DFT results

According to PET-OMat-S (machine-learned potential), rhombohedral LaPdCuLi (space group R3m, no. 160) has a lowest optical phonon frequency at Γ (imaginary shown as negative) of 82.80 cm^-1.